DFT results

- SrHgNpI6 in P312: r2SCAN+rVV10 electron density of states mass 13 m_e, effective density of conduction states at 300 K 1.2e+21 per cm³, distance to the next conduction band of its spin 0.00 eV, hole mass 1.7 m_e, hole density of states mass 1.8 m_e, effective density of valence states at 300 K 6e+19 per cm³
- Na2AcPuSe4 in P2/m: r2SCAN+rVV10 electron density of states mass 8.6 m_e, effective density of conduction states at 300 K 6.3e+20 per cm³, distance to the next conduction band of its spin 0.00 eV, distance to the conduction bottom of the other spin 0.96 eV, hole mass 6.0 m_e, hole density of states mass 2.6 m_e